Sr2AuIn3 [Cm], neutral In vacancy (site 2 of 3), 24-atom cell by r2SCAN+D3(BJ)-ATM -> electronic DOS in a window of about ±0.4 eV centered on the Fermi energy 0.498 states/eV per atom
ordered Zr$_{0.75}$Ti$_{0.25}$Rh [P4/mmm] by r2SCAN meta-GGA (remark: doubtful: the k-mesh, or the interpolation on it, may be too coarse) -> electronic DOS in a window of about ±0.4 eV centered on the Fermi energy 0.995 states/eV per atom
ordered Sc$_{2}$S$_{0.5}$Se$_{2.5}$ [C2/m] by DFT-LDA -> electronic DOS in a window of about ±0.4 eV centered on the Fermi energy 0.181 states/eV per atom
AlB2-type ZrB$_{2}$, Pb substitutional on Zr (PbZr), substituted fraction x = 1/8 by SOGGA -> electronic DOS in a window of about ±0.4 eV centered on the Fermi energy 0.153 states/eV per atom